Computed values

| Compound | System | Functional | Smallest bond length d(Al–O) [Å] | Largest bond length d(Al–O) [Å] | Aluminum–nitrogen bond distance to the adsorbate [Å] |
|---|---|---|---|---|---|
| clean α-Al2O3(0001) | surface Al atom (bonded to 3 O, and to N of the adsorbate; 0.3 Å above the adsorbate-free surface's top heavy atom; one of 2 alike) beside intact adsorbed SiH(NMe2)3, surface coverage 0.73 nm⁻² | r2SCAN+rVV10 | 1.71 | 1.73 | 2.02 |